InAl2As3 in P3m1 was studied in DFT (PBE), where its VRH shear modulus G equals 34.11 GPa, its VRH Young's modulus equals 86.10 GPa, its C11 equals 111.6 GPa, its C12 equals 37.53 GPa and its C13 equals 30.88 GPa.